Calculated properties

r²SCAN+rVV10 gives orthorhombic Ca$_2$SnO$_4$(010) covered by cubic BP(111)B a work of separation of 2.86 J/m², a shortest interatomic distance across the interface of 1.37 Å and a dipole-induced potential shift at the interface of 1.29 eV.
r²SCAN+rVV10 gives cubic MgS(100) covered by monoclinic SrAl$_4$O$_7$(110) a work of separation of 1.57 J/m², a shortest interatomic distance across the interface of 1.95 Å and a dipole-induced potential shift at the interface of -0.885 eV.
r²SCAN+rVV10 with HSE06 band edges predicts that rhombohedral Ba$_2$BiSbO$_6$(10-11) on hexagonal GaN(10-10) has a valence band offset ΔE$_v$ (positive if lower in the substrate) of 0.361 eV and a conduction band offset ΔE$_c$ (positive if lower in the substrate) of -0.137 eV.
r²SCAN+rVV10 with HSE06 band edges gives the cubic PdCu$_3$(100)/rhombohedral NaYS$_2$(10-14) interface (remark: this method failed a lab check: a barrier's change between two metals on one substrate) a φ$_{Bn}$ of 0.827 eV and a φ$_{Bp}$ of 2.35 eV.
r²SCAN+rVV10 predicts that Fm-3m ScSe(100) on P63/mcm Zr5Ge3(10-10) has a work of separation of 2.02 J/m², a shortest interatomic distance across the interface of 2.75 Å and a junction contact potential of -0.553 eV.
r²SCAN+rVV10 gives cubic BP(110) covered by hexagonal Pd$_2$Ge(10-10) a shortest interatomic distance across the interface of 2.10 Å and a dipole-induced potential shift at the interface of -0.677 eV.
HSE06 + spin-orbit coupling gives the junction between MgS and ZnSe$_{0.5}$S$_{0.5}$ (substrate: ZnSe(110)) a conduction band offset ΔE$_c$ (positive if lower in the first layer) of -0.677 eV, a valence band offset ΔE$_v$ (positive if lower in the second layer) of -1.40 eV, a calculated bandgap of the first layer of 4.54 eV and a calculated bandgap of the second layer of 2.47 eV.
r²SCAN+rVV10 predicts that P41212 SiO2(101) on R-3 Y6WO12(10-11) has a work of separation of 2.95 J/m², a shortest interatomic distance across the interface of 1.62 Å and a dipole-induced potential shift at the interface of 2.94 eV.